Computed values

formula, space group, system, functional, result
TaVMoIr, F-43m, -, SCAN, density of states within about 0.2 eV of the Fermi level 0.810 states/eV per atom; mean Fermi velocity 3.363 10⁵ m/s
Ru-Ni-Ag-Al compound RuNiAgAl₂, I4mm, -, LDA (VWN), density of states within about 0.2 eV of the Fermi level 0.388 states/eV per atom
Nb₂C (niobium hemicarbide), P3̄m1, "+2.4% biaxial strain in the (10-10) plane, other dimensions held", MS-B86bl, "density of states within about 0.2 eV of the Fermi level 0.389 states/eV per atom; mean Fermi velocity 3.014 10⁵ m/s; energy relative to the unstrained cell 25.10 meV/atom; mean in-plane stress, positive in tension 11.50 GPa"
SrLaAu2P2, P-3m1, -1.2% uniaxial strain along [11-20], r2SCAN, "density of states within about 0.2 eV of the Fermi level 0.340 states/eV per atom; energy relative to the unstrained cell 1.385 meV/atom; uniaxial stress, positive in tension -1.641 GPa"
HfNb₂TaC₄ (hafnium niobium tantalum carbide), P2/m, -, TM, density of states within about 0.2 eV of the Fermi level 0.334 states/eV per atom
Ti-Mo-Co compound Ti₅MoCo₄, P4/mmm, "+1.5% biaxial strain in the (110) plane, other dimensions held", vdW-DF-cx, density of states within about 0.2 eV of the Fermi level 1.087 states/eV per atom
MoP (molybdenum monophosphide), P6₃/mmc, -, r2SCAN, density of states within about 0.2 eV of the Fermi level 0.416 states/eV per atom; mean Fermi velocity 6.019 10⁵ m/s; shear modulus (Hill average) 157.9 GPa; Young's modulus (Hill average) 384.3 GPa; energy relative to the WC type structure 63.01 meV/atom; Poisson's ratio (Hill average) 0.217
Mg-Au-In compound MgAu₃In₂, P3̄m1, -, LDA, density of states within about 0.2 eV of the Fermi level 0.307 states/eV per atom
Co-Ni-Al compound Co₂NiAl₃, C2/m, -, PBEsol, density of states within about 0.2 eV of the Fermi level 0.460 states/eV per atom
LiAg, Fd-3m, -, r2SCAN, density of states within about 0.2 eV of the Fermi level 0.314 states/eV per atom
Rh5Ge3, Cmmm, -, r2SCAN+SOC, density of states within about 0.2 eV of the Fermi level 0.400 states/eV per atom
FeB-type hafnium monosilicide, -, -, r2SCAN-L, density of states within about 0.2 eV of the Fermi level 0.219 states/eV per atom